First-principles data

Task: estimate the GGA-PBE result for ScGaO3 [C2/m].
Answer: crystallographic density Dx 4.433 g/cm3, nearest-neighbor distance averaged over all atoms 1.909 Å, unit-cell parameter a 12.97 Å, b 3.198 Å, cell length c 6.013 Å and conventional-cell β 102.4 °

Task: estimate the r²SCAN result for Hf3CN2 [P2/m] ((100)-plane biaxial strain: +2%).
Answer: unit-cell parameter a 5.521 Å, b 3.282 Å, cell length c 8.043 Å, crystallographic density Dx 13.11 g/cm3, nearest-neighbor distance averaged over all atoms 2.267 Å and shortest Hf–neighbor distance in the first coordination shell 2.252 Å

Q: What does PET-MAD-S 1.6 (machine-learned potential) give for TiTa2NbC4 [C2/m] (-1% strain applied along the [100] axis)?
A: The volume is 10.9 A^3/atom.

Task: estimate the rigid-ion Morse (force field) result for MgZnGe2O6 [R3].
Answer: volume 9.8 A^3/atom